- Re [P63/mmc], N trapped at a vacancy, N next to 5 Re: r2SCAN (remark: not checked against measurements) binding energy E_b between the vacancy and the N interstitial (zero-point vibrations omitted, positive if binding is favourable) 0.98 eV, binding energy E_b between the vacancy and the N interstitial (zero-point vibrations included, positive if binding is favourable) 0.98 eV
- Mo₂C (dimolybdenum carbide) [Pbcn], N at a vacancy trap on the Mo sublattice, N next to 5 Mo, host C displaced off the lattice sites: RPBE on rescaled r2SCAN geometries (remark: not checked against measurements; the lowest interstitial has a host atom off its site, which may take a high barrier to reach; in the undisturbed crystal it would dissolve less, bind to vacancies more strongly and perhaps move faster) binding energy E_b between the vacancy and the N interstitial (zero-point vibrations omitted, positive if binding is favourable) 1.01 eV, N–vacancy binding energy (relative to interstitial N, positive for attraction, with r2SCAN ZPE correction) 1.01 eV
- V2AlC [P63/mmc], N trapped at a vacancy of Al, N next to 2 Al and 2 V: r2SCAN+rVV10 on rescaled r2SCAN geometries (remark: not checked against measurements) binding energy E_b between the vacancy and the N interstitial (zero-point vibrations omitted, positive if binding is favourable) 0.23 eV, N–vacancy binding energy (relative to interstitial N, positive for attraction, with r2SCAN ZPE correction) 0.25 eV
- Al₃Ni₂ [P3̄m1], N at a vacancy trap on the Ni sublattice, N next to 4 Al: PBEsol on rescaled r2SCAN geometries (remark: not checked against measurements; the lowest interstitial has a host atom off its site, which may take a high barrier to reach; in the undisturbed crystal it would dissolve less, bind to vacancies more strongly and perhaps move faster) binding energy E_b between the vacancy and the N interstitial (zero-point vibrations omitted, positive if binding is favourable) 1.14 eV, N–vacancy binding energy (relative to interstitial N, positive for attraction, with r2SCAN ZPE correction) 1.14 eV